Computed values

Task: estimate the RPBE result for an O vacancy near the interface of amorphous Al2O3 on amorphous SiO2 (6.1 Å into the amorphous SiO2 from interface 1, total charge 0, reaction: among the atoms of Si-Si + a free H atom, a step that forms Si-H) (remark: one path at one site in one model; a more direct path may be much lower; may include a change elsewhere in the stack; not checked against measurements).
Answer: energy of the transition state relative to the neutral site alone and a free H atom 0.17 eV

Task: estimate the r²SCAN result for an O vacancy near the SiO2 interface on the polar faces of 4H-SiC (model 4) (5.1 Å into the amorphous SiO2 from interface 1, the Si face, (0001), of 4H-SiC against SiO2, total charge 0, reaction: Si-Si + a free H atom → Si• + H-Si, or a bridge of H) (remark: one path at one site in one model; may include a change elsewhere in the stack; not checked against measurements).
Answer: energy of the transition state relative to the neutral site alone and a free H atom -0.03 eV and final-state energy vs. neutral site plus a gas-phase H atom -2.42 eV